Simulation summary

Within r²SCAN+rVV10 with HSE06 band edges, sulfur substituting for selenium in AlSe3Si [#162] is found to have a transition level above valence band (0/-2) of 2.21 eV and a transition level below conduction band (0/-2) of 0.30 eV. Within r2SCAN, CCa2Fe2Ge2(20-1) [#12] (Ge-terminated, with Fe beneath) is found to have a surface energy of 1.38 J/m2. The (001) face of sodium hexafluorogallate (Na3GaF6) [#14] (Na-terminated, with F beneath) was studied in r2SCAN, where its outer atoms move out from slab middle (Na) equals -0.29 Å. Within r²SCAN with HSE06 band edges, Ni on Ge's site in K2NiF4-type Ca2GeO4 [I4/mmm] (remark: further charges may be stable) is found to have a unpaired electrons (charge 0) of 0.00, a unpaired electrons (charge -1) of 1 and a unpaired electrons (charge -2) of 2. The oxygen vacancy in CaO10S6Sb10 [#15] (site 8f at 0.02 0.17 0.48) was studied in r²SCAN with HSE06 band edges (remark: further charges may be stable; The perfect crystal gains by a distortion that a defect or a carrier set off in another calculation, so it is probably unstable at 0 K, and these numbers are for the undistorted form), where its transition level above valence band (+2/0) equals 1.18 eV and its transition level below conduction band (+2/0) equals 1.32 eV. Within HSE06, nickel diffusing interstitially in molybdenum disulphide (MoS2) [#194] (bulk 2H, q=0) is found to have a migration barrier (within the (0 0 1) plane) of 1.18 eV. Within r²SCAN+rVV10 with HSE06 band edges, cadmium on the rubidium site in rubidium cadmium chloride (RbCdCl3) [#62] is found to have a transition level above valence band (+1/0) of 3.66 eV, a transition level below conduction band (+1/0) of 1.46 eV, a transition level above valence band (0/-1) of 4.00 eV and a transition level below conduction band (0/-1) of 1.12 eV. The (001) face of La-Pt-Ga compound La3Pt4Ga2 [#12] (Pt-terminated, with Ga beneath) was studied in r2SCAN, where its work function equals 3.15 eV.